Simulation summary

Ti2CN (I41/amd), Cl at an interstitial site, lowest-energy site, Cl referenced to gas-phase Cl2 by PBEsol on rescaled r2SCAN geometries (remark: not checked against measurements; the lowest interstitial has a host atom off its site, which may take a high barrier to reach; in the undisturbed crystal it would dissolve less, bind to vacancies much more strongly and perhaps move faster; the small cell strains the interstitial, raising its energy) → solution energy E_sol excluding zero-point energy 5.99 eV, E_sol incl. r2SCAN ZPE 6.04 eV
a-SiO2 (4.1 OH/nm²), reaction O-H* + O-Y(MeCp)2* → (O)2Y(MeCp)* + MeCpH (later ligand exchange; following O-H* + Y(MeCp)3 → O-Y(MeCp)2* + MeCpH; the grafted Y is bonded to one O and one OH of the surface), slab area 1.45 nm² per cell by HSE06-D3(BJ)//r2SCAN+rVV10 (remark: r2SCAN+rVV10 missed its lab check on barriers; one patch of a glass that a learned potential made; the path ends above the lowest product, and the step's own rise may be far lower) → effective activation barrier E_eff (maximum height of any state above any preceding state, desorption included) 1.96 eV
rearranged form of fluorinated β-Ga2O3(010), with terminal F and bridging F, recoil ejection of O from the surface, θ = 25° from the outward normal, φ random over open azimuths, O with 3 O-Ga surface bonds sitting 1.75 Å beneath the highest atom, 1.37 nm² cell, T = 0 K by r2SCAN molecular dynamics (remark: not checked against measurements) → outward E_kin of O after escape (estimate for 10.05 eV recoil) 0.49 eV, outward E_kin of O after escape (estimate for 10.64 eV recoil) 1.43 eV, outward E_kin of O after escape (estimate for 12.66 eV recoil) 3.52 eV
Ti5Si3 (P63/mcm), Zr-on-Si substitution, chemical-potential range limited by precipitation of the pure elements or by vacancies forming spontaneously, without other compounds as competing phases by optB86b-vdW on r2SCAN geometries (remark: not checked against measurements) → defect formation energy of dissolved Zr, Ti-rich chemical potentials, bulk Zr reference 1.83 eV, defect formation energy of dissolved Zr, Si-rich chemical potentials, bulk Zr reference 3.90 eV